First-principles data

Within HSE06-D3(BJ)//r²SCAN+rVV10, the etch step (*Si)2SiCl2 + Cl2(g) → (*Si)SiCl3 + *SiCl (Cl2 breaking the Si-Si back bond; once the site has reacted with 1 Cl2) on Si0.5Ge0.5(100)-(2×1), with one Cl on each dimer atom (at the Si that starts bonded to Cl at 2.04, Cl at 2.06, Si at 2.33 and Si at 2.33 Å, whose 2.33 Å bond breaks, 1.22 nm² cell) (remark: r2SCAN+rVV10 missed its lab check on barriers; a higher saddle may lie on the way; a lower path may exist; includes the strain of a crowded layer; one random arrangement of the alloy) is found to have an activation barrier (from the adsorbed state) of 1.18 eV, a transition-state energy (relative to the separated reactants) of 0.98 eV, a reverse barrier of 3.57 eV and an overall barrier (largest rise from any state to a later one) of 1.18 eV.
The ligand transfer F* + Hacac → acac* + HF, which hands acac to a top Ga atom (originally bonded to 3 N and 3 F) on GaN(0001):F (3 F per 4 top Ga) (1.40 nm² cell) was studied in RPBE//r²SCAN+rVV10 (remark: r2SCAN+rVV10 missed its lab check on barriers; a higher saddle may lie on the way; other bonds change too; the barrier may be largely the molecule's release from another site; the polar slab has an unscreened field), where its activation barrier (from the adsorbed state) equals 0.51 eV, its transition-state energy (relative to the separated reactants) equals -0.71 eV and its reverse barrier (from the adsorbed products) equals 0.44 eV.
Within rev-vdW-DF2 on r²SCAN+rVV10 geometries, the reaction Si-O + NH3 → Si-NH2 + H-O of one molecule with one Si-O bond in vitreous CaMgSi2O6 (at one 1.6 Å bond picked as typical, with the attacked Si bonded to 4 O, and the leaving O to 1 Si, 1 Mg and 1 Ca at angles of 118° and 144° to the bond) (remark: barely checked against measurements; a learned potential made the glass; other bonds change too; probably about 0.2 eV too low, to judge by coupled cluster on molecules; the search is unsure in glasses with a metal; includes the molecule's move from another atom, where it may react more easily; leaves out any barrier to the bond's final parting) is found to have an activation barrier (from the molecule's lowest state beside the bond) of 1.47 eV.
Within RPBE//r²SCAN+rVV10, the reaction O-GaMe2* + tBuOH → O-GaMe(OtBu)* + CH4 (co-reactant's ligand exchange; following O-H* + GaMe3 → O-GaMe2* + CH4; the grafted Ga is bonded to one O and one OH of the surface) on α-cristobalite SiO2(101) slab with 4.9 single Si–OH groups per square nanometer of surface (1.63 nm² cell) (remark: r2SCAN+rVV10 missed its lab check on barriers) is found to have an activation barrier (from the adsorbed state) of 1.21 eV, a transition-state energy (relative to the separated reactants) of 0.99 eV and a reverse barrier (from the adsorbed products) of 1.40 eV.
The etch step COF2(g) → COF (on 1 Mg and 1 O) + F (on 2 Mg), with the surface's Mg-O parted (COF2 breaking its C-F bond) on bare MgO(100) (1.41 nm² cell) was studied in HSE06-D3(BJ)//r²SCAN+rVV10 (remark: not checked against measurements; a lower path may exist; the path starts from an adduct; the saddle covers only a later part of the step; the saddle may be that of another motion), where its activation barrier (from the start of the path) equals 0.73 eV and its transition-state energy (relative to the separated reactants) equals -0.72 eV.
Within rev-vdW-DF2//r²SCAN+rVV10, the etch step HCl(g) → Cl (on 1 In) + H (on 1 As) (HCl splitting its H-Cl bond, starting over In and As) on bare InAs(110) (1.57 nm² cell) (remark: not checked against measurements) is found to have an activation barrier (from the adsorbed state) of 0.01 eV, a transition-state energy (relative to the separated reactants) of -0.49 eV and a reverse barrier of 0.43 eV.
The ligand transfer F* + In(CH3)3 → CH3* + InF(CH3)2, which hands CH3 to a top Al atom (originally bonded to 3 O and 3 F) on fluorinated α-Al2O3(0001), with 15.3 F per nm² (1.37 nm² cell) was studied in RPBE//r²SCAN+rVV10 (remark: r2SCAN+rVV10 missed its lab check on barriers), where its activation barrier (from the adsorbed state) equals 1.78 eV, its transition-state energy (relative to the separated reactants) equals 2.04 eV, its reverse barrier (from the adsorbed products) equals 1.08 eV and its overall barrier (largest rise from any state to a later one, desorption included) equals 2.04 eV.
The reaction GeCl2(g) + Cl* → GeCl3* (insertion in a surface bond) at a surface Ge atom on Cl-covered Ge(110) (1.36 nm² cell) was studied in RPBE//r²SCAN+rVV10 (remark: not checked against measurements; includes the strain of a crowded layer), where its activation barrier (from the adsorbed state) equals 1.70 eV, its transition-state energy (relative to the separated reactants) equals 1.84 eV, its reverse barrier equals -0.13 eV and its overall barrier (largest rise from any state to a later one) equals 1.98 eV.
The reaction O-H* + GaMe3 → O-GaMe2* + CH4 (first ligand exchange) on hydroxylated bixbyite In2O3(111), with 3.4 bridging OH per nm² (1.78 nm² cell) was studied in HSE06-D3(BJ)//r²SCAN+rVV10 (remark: r2SCAN+rVV10 missed its lab check on barriers; a higher saddle may lie on the way), where its activation barrier (from the adsorbed state) equals 1.05 eV, its transition-state energy (relative to the separated reactants) equals -0.51 eV, its reverse barrier (from an intermediate) equals 1.63 eV and its overall barrier (largest rise from any state to a later one, desorption included) equals 1.05 eV.
The etch step (*N)2(*NH)Si(OH) + HF(g) + NH3(g) → (*N)(*NH)SiF(OH) + *NH + NH3(g) (HF breaking the Si-N back bond (to *N), with NH3 as the proton's relay) on (0001) surface of β-Si3N4 terminated by OH (6.0 nm⁻²) and NH (6.0 nm⁻²) (1.50 nm² cell) was studied in HSE06-D3(BJ)//r²SCAN+rVV10 (remark: r2SCAN+rVV10 missed its lab check on barriers; a higher saddle may lie on the way; a proton is already shared or passed in the adsorbed state; the saddle covers only a later part of the step; the surface is metastable, as it has a lower form), where its activation barrier (from the adsorbed state) equals 1.57 eV and its overall barrier (largest rise from any state to a later one, desorption included) equals 1.57 eV.
Within HSE06-D3(BJ)//r²SCAN+rVV10, the reaction Si-H* + Al(acac)3 → Si-Al(acac)2* + Hacac (ligand exchange on a hydrogen-ended surface) on Si(100)-(2×1) with a monolayer of hydrogen (one H on every dimerized Si) (1.18 nm² cell) (remark: not checked against measurements; crowded by its periodic images) is found to have an activation barrier (from the adsorbed state) of 2.18 eV, a transition-state energy (relative to the separated reactants) of 1.34 eV and a reverse barrier (from the adsorbed products) of 0.15 eV.
The etch step CCl4(g) → CCl3 (on 2 Ti) + Cl (on 1 Ti), where the CCl3 is held only through its Cl, with no bond from its C to the surface (CCl4 breaking its C-Cl bond) on clean TiC(100) surface (1.21 nm² cell) was studied in r²SCAN+rVV10 (remark: not checked against measurements), where its activation barrier (from the adsorbed state) equals 0.39 eV, its transition-state energy (relative to the separated reactants) equals -0.33 eV, its reverse barrier equals 0.27 eV and its overall barrier (largest rise from any state to a later one) equals 0.39 eV.
Within HSE06-D3(BJ)//r²SCAN+rVV10, the reaction O-InEt2* + H2O → O-InEt(OH)* + C2H6 (co-reactant's ligand exchange; following O-H* + InEt3 → O-InEt2* + C2H6; the grafted In is bonded to one O and one OH of the surface) on hydroxylated wurtzite ZnO(0001), with 5.6 bridging OH per nm² (1.08 nm² cell) (remark: r2SCAN+rVV10 missed its lab check on barriers; a higher saddle may lie on the way; the barrier may be largely the molecule's release from another site; the polar slab has an unscreened field; the saddle covers only a later part of the step) is found to have an activation barrier (from the adsorbed state) of 1.66 eV and a transition-state energy (relative to the separated reactants) of 0.25 eV.
Within HSE06-D3(BJ)//r²SCAN+rVV10, the reaction H2 → H* + H* (dissociative adsorption) on GaAs(110) clean surface (1.35 nm² cell) (remark: r2SCAN+rVV10 missed its lab check on barriers) is found to have an activation barrier (from the adsorbed state) of 1.34 eV, a transition-state energy (relative to the separated reactants) of 1.23 eV, a reverse barrier of 0.88 eV and an overall barrier (largest rise from any state to a later one) of 1.34 eV.
Within rev-vdW-DF2//r²SCAN+rVV10, the reaction Be (adatom) + In (top layer) → Be (top layer) + In (adatom) (an adatom's exchange into the top layer) on clean InN(11-20) (1.40 nm² cell) (remark: not checked against measurements) is found to have an activation barrier (largest rise from a minimum to a saddle) of 0.43 eV.
The reaction O-Zr(C5H5)(NMe2)2* + H2O → O-Zr(C5H5)(NMe2)(OH)* + HNMe2 (co-reactant's ligand exchange; following O-H* + ZrCp(NMe2)3 → O-Zr(C5H5)(NMe2)2* + HNMe2; the grafted Zr is bonded to two O of the surface) on hydroxylated m-HfO2(-111) (2.3 terminal OH nm⁻², 2.3 bridging OH nm⁻²) (1.31 nm² cell) was studied in HSE06-D3(BJ)//r²SCAN+rVV10 (remark: r2SCAN+rVV10 missed its lab check on barriers; a higher saddle may lie on the way; the barrier may be largely the molecule's release from another site), where its activation barrier (from the adsorbed state) equals 2.13 eV, its transition-state energy (relative to the separated reactants) equals 0.88 eV and its reverse barrier (from the adsorbed products) equals 0.83 eV.
The reaction CH3* + H* → CH4(g) (recombinative desorption) at two bonded surface atoms (Ga-CH3 and N-H) on clean GaN(10-10) but for one Si atom in the closest like top site not directly bonded to the site (1.32 nm² cell) was studied in r²SCAN+rVV10 (remark: this method missed its lab check on barriers), where its activation barrier equals 2.38 eV and its reverse barrier (from the adsorbed products) equals 1.00 eV.
The ligand transfer F* + TiCl4 → Cl* + TiFCl3, which hands Cl to a top Y atom (originally bonded to 8 F) on YF3(010) (1.66 nm² cell) was studied in RPBE//r²SCAN+rVV10 (remark: r2SCAN+rVV10 missed its lab check on barriers; a higher saddle may lie on the way; a lower path may exist; the saddle may be that of another motion), where its activation barrier (from the start of the path) equals 0.25 eV, its transition-state energy (relative to the separated reactants) equals 0.76 eV and its reverse barrier (from the adsorbed products) equals 0.34 eV.
The ligand transfer O* + MoF6 → O-MoF5* + F*, which hands F to a top Ti atom (originally bonded to 5 O) on anatase TiO2(101) without adsorbates (1.55 nm² cell) was studied in r²SCAN+rVV10 (remark: not checked against measurements; a barrierless path may exist; a lower path may exist), where its activation barrier (from the adsorbed state) equals 0.27 eV, its transition-state energy (relative to the separated reactants) equals -0.32 eV, its reverse barrier equals 1.81 eV and its overall barrier (largest rise from any state to a later one) equals 0.27 eV.
The etch step NF3(g) → 2 F (each on 3 Ni) + NF (on 3 Ni) (NF3 breaking its N-F bond) on bare Ni(111) (0.83 nm² cell) was studied in rev-vdW-DF2//r²SCAN+rVV10 (remark: not checked against measurements), where its activation barrier (from the adsorbed state) equals 0.02 eV, its transition-state energy (relative to the separated reactants) equals -0.24 eV, its reverse barrier equals 4.70 eV and its overall barrier (largest rise from any state to a later one) equals 0.02 eV.
Within HSE06-D3(BJ)//r²SCAN+rVV10, the ligand transfer F* + Zn(CH3)2 → CH3* + ZnF(CH3), which hands CH3 to a top La atom (originally bonded to 9 F) on (0001)-oriented LaF3 surface (1.33 nm² cell) (remark: r2SCAN+rVV10 missed its lab check on barriers; a lower path may exist) is found to have an activation barrier (from the adsorbed state) of 1.93 eV, a transition-state energy (relative to the separated reactants) of 1.19 eV and a reverse barrier (from the adsorbed products) of 0.33 eV.
Within rev-vdW-DF2//r²SCAN+rVV10, the reaction GaCH3(g) + NH2* → NH(GaH(CH3))* (insertion in a surface bond) at a surface In atom on otherwise H-covered InN(0001) (H on three top atoms in four, a neighbouring In bears H, 1.30 nm² cell) (remark: not checked against measurements; its electronic state is in doubt; the path was followed in a higher electronic state; the surface has already gained unpaired spins; the surface rearranged as it relaxed) is found to have an activation barrier (from the adsorbed state) of 1.51 eV.
The reaction NH3(g) + CH3* → NH2* + CH4(g) (exchange with a surface group; the molecule's H atom bonds to the surface group's C atom, and the rest of the molecule stays on the surface) at a surface Ga atom on otherwise unpassivated In0.25Ga0.75N(10-10) surface (a neighbouring N bears H, 1.39 nm² cell) was studied in r²SCAN+rVV10 (remark: not checked against measurements; a higher saddle may lie on the way; one random arrangement of the alloy; the barrier may be largely the molecule's release from another site; the saddle covers only a later part of the step), where its activation barrier (from the adsorbed state) equals 1.53 eV and its transition-state energy (relative to the separated reactants) equals -0.06 eV.
The reaction O-H* + Ga(NMe2)3 → O-Ga(NMe2)2* + HNMe2 (first ligand exchange) on hydroxylated β-Ga2O3(010) with 5.8 terminal and 5.8 bridging OH/nm² (1.37 nm² cell) was studied in ωB97M-V//r²SCAN+rVV10 (remark: r2SCAN+rVV10 missed its lab check on barriers; a higher saddle may lie on the way; the saddle covers only a later part of the step), where its activation barrier (from the start of the path) equals 0.28 eV, its transition-state energy (relative to the separated reactants) equals -1.72 eV and its overall barrier (largest rise from any state to a later one, desorption included) equals 0.28 eV.
The reaction Pt(MeCp)Me3 → Pt(MeCp)Me2* + Me* (dissociative adsorption) on clean Cu(111) (0.88 nm² cell) was studied in RPBE//r²SCAN+rVV10 (remark: r2SCAN+rVV10 missed its lab check on barriers; a higher saddle may lie on the way; crowded by its periodic images), where its activation barrier (from the adsorbed state) equals 0.14 eV, its transition-state energy (relative to the separated reactants) equals 2.20 eV and its overall barrier (largest rise from any state to a later one) equals 2.20 eV.
Within RPBE//r²SCAN+rVV10, the ligand transfer F* + Sn(acac)2 → acac* + SnF(acac), which hands acac to a top Hf atom (originally bonded to 6 F) on (100)-oriented HfF4 surface (1.52 nm² cell) (remark: r2SCAN+rVV10 missed its lab check on barriers; a lower path may exist; no saddle was found) is found to have an activation barrier (from the adsorbed state) of -0.76 eV.
Within rev-vdW-DF2//r²SCAN+rVV10, the ligand transfer F* + Si(CH3)4 → CH3* + SiF(CH3)3, which hands CH3 to a top Zr atom (originally bonded to 6 F) on amorphous ZrF4 (1.39 nm² cell) (remark: r2SCAN+rVV10 missed its lab check on barriers; one site of one small amorphous model) is found to have an activation barrier (from the adsorbed state) of 1.64 eV, a transition-state energy (relative to the separated reactants) of 1.26 eV, a reverse barrier (from the adsorbed products) of 1.19 eV and an overall barrier (largest rise from any state to a later one, desorption included) of 1.64 eV.
The reaction O-H* + WF6 → O-WF5* + HF (first ligand exchange) on (-111) surface of monoclinic ZrO2, hydroxylated with 2.3 terminal and 2.3 bridging OH plus 2.3 H2O per nm² (1.33 nm² cell) was studied in rev-vdW-DF2//r²SCAN+rVV10 (remark: r2SCAN+rVV10 missed its lab check on barriers; a higher saddle may lie on the way; the saddle covers only a later part of the step), where its activation barrier (from the adsorbed state) equals 0.50 eV, its transition-state energy (relative to the separated reactants) equals -0.87 eV and its overall barrier (largest rise from any state to a later one, desorption included) equals 0.55 eV.
The reaction NH3 → NH2* + H* (dissociative adsorption) on monolayer h-BN (1.35 nm² cell) was studied in RPBE//r²SCAN+rVV10 (remark: r2SCAN+rVV10 missed its lab check on barriers), where its activation barrier (from the adsorbed state) equals 1.93 eV, its transition-state energy (relative to the separated reactants) equals 2.00 eV, its reverse barrier equals 0.12 eV and its overall barrier (largest rise from any state to a later one) equals 2.00 eV.
Within r²SCAN+rVV10, the reaction Ga(C2H5)3(g) → Ga(C2H5)2* + C2H5* (dissociative adsorption; Ga(C2H5)2 goes to the P atom and C2H5 to the Ga atom) at the two atoms of one dimer (bare Ga and bare P) on clean GaP(001)-2×4 with mixed dimers (2.36 nm² cell) (remark: this method missed its lab check on barriers) is found to have an activation barrier (from the adsorbed state) of 0.45 eV, a transition-state energy (relative to the separated reactants) of -0.71 eV, a reverse barrier of 0.90 eV and an overall barrier (largest rise from any state to a later one) of 0.45 eV.